formula	system	theory	remark	dissociation energy at 0 K [eV]
gas-phase dissociation SiMe(OSiH3)⁻ → SiMe + SiH3O⁻	-	ωB97M-V//ωB97X-D3(BJ)	not checked against measurements	2.52
reaction Hf(NH$_{2}$)$_{3}$⁺(g) → Hf(NH$_{2}$)$_{2}$(g) + NH$_{2}$⁺(g)	-	ωB97M-V//ωB97X-D3(BJ)	not checked against measurements; the spin-orbit correction may lower a closed shell slightly too much	9.60
NH$_{2}$ elimination from gaseous RhF$_{2}$(NH$_{2}$)⁺ yielding RhF$_{2}$⁺	-	ωB97M-V//ωB97X-D3(BJ)	not checked against measurements; a ground state's spin is unsure	2.76
gas-phase dissociation PH2(OSiMe3)⁺ → PH2 + OSiMe3⁺ (rearranged)	-	ωB97M-V//ωB97X-D3(BJ)	not checked against measurements	1.58
gas-phase dissociation PH2(NHtBu)⁺ → PH2 + NHtBu⁺ (rearranged)	-	ωB97M-V//ωB97X-D3(BJ)	not checked against measurements	0.10
the gas-phase dissociation RhF2(NH2)⁻ → RhF(NH2)⁻ + F	-	ωB97M-V//ωB97X-D3(BJ)	not checked against measurements	4.16
gas-phase dissociation [(GaH3)2]⁺ (in loosely held pieces) → GaH3⁺ (as loosely held pieces) + GaH3	-	ωB97M-V//ωB97X-D3(BJ)	not checked against measurements	2.27
gas-phase dissociation Hf(NMe2)2(OH)⁺ → Hf(NMe2)2⁺ + OH	-	ωB97M-V//ωB97X-D3(BJ)	not checked against measurements	5.68
unimolecular decomposition of the free TiOI cation to O + TiI⁺	-	ωB97M-V//ωB97X-D3(BJ)	not checked against measurements; unsure, as CCSD(T) disagrees	5.64
gas-phase dissociation RhCp(CO)(PH3)⁻ → RhCp(PH3)⁻ + CO	-	ωB97M-V//ωB97X-D3(BJ)	not checked against measurements; far from the other functionals	1.46
gas-phase dissociation SiH(NMe2)⁺ → Si(NMe2)⁺ + H	-	ωB97M-V//ωB97X-D3(BJ)	not checked against measurements	1.40
unimolecular decomposition of the free BHFCl cation to H + BFCl⁺	-	ωB97M-V//ωB97X-D3(BJ)	not checked against measurements	0.38
the gas-phase dissociation HMe-amd⁺ → CH3NCCH3⁺ + NHMe	parent molecule: N,N'-dimethylacetamidine	ωB97M-V//ωB97X-D3(BJ)	not checked against measurements	1.61
gas-phase dissociation InMe2(iBu)⁻ → InMe2⁻ + iBu	-	ωB97M-V//ωB97X-D3(BJ)	not checked against measurements	1.65
the gas-phase dissociation SiCpCl3⁺ → SiCl3⁺ + Cp	-	ωB97M-V//ωB97X-D3(BJ)	not checked against measurements	2.59
the gas-phase dissociation TeOF2⁺ → TeOF + F⁺	-	ωB97M-V//ωB97X-D3(BJ)	not checked against measurements	10.50
the gas-phase dissociation GeH(vinyl)⁻ → Ge(vinyl) + H⁻	-	ωB97M-V//ωB97X-D3(BJ)	not checked against measurements	3.10
reaction BCl$_{2}$(OH$_{2}$)⁺(g) → BCl$_{2}$(g) + H$_{2}$O⁺(g)	-	ωB97M-V//ωB97X-D3(BJ)	not checked against measurements	7.26
the gas-phase dissociation TaCl(OEt)⁺ → TaCl⁺ + OEt	-	ωB97M-V//ωB97X-D3(BJ)	not checked against measurements; a ground state's spin is unsure; a structure keeps a stray imaginary mode	5.76
gas-phase fragmentation of the WCl$_{3}$(OH)⁻ anion to Cl⁻ and neutral WCl$_{2}$(OH)	-	ωB97M-V//ωB97X-D3(BJ)	not checked against measurements	2.31
unimolecular decomposition of the free SiCl$_{3}$I cation to I + SiCl$_{3}$⁺	-	ωB97M-V//ωB97X-D3(BJ)	not checked against measurements	1.12
AsClBr2⁺ → AsBr2⁺ + Cl (gas phase)	-	ωB97M-V//ωB97X-D3(BJ)	not checked against measurements	1.56
the gas-phase dissociation FeCpCl(CO)2⁻ → FeCl(CO)2 + Cp⁻	-	ωB97M-V//ωB97X-D3(BJ)	not checked against measurements; a ground state's spin is unsure	2.18
removal of one neutral fluorine atom from gaseous ZnFI⁻ to leave ZnI⁻	-	ωB97M-V//ωB97X-D3(BJ)	not checked against measurements	3.91